Computed values

one CH4 molecule on free-standing monolayer h-BN with a six-atom hole (one ring) whose 6 rim atoms each carry one H, in its physisorption well on the way in by r2SCAN+rVV10 -> calculated E_LUMO − E_HOMO at Γ (72 sheet atoms per periodic cell) 4.96 eV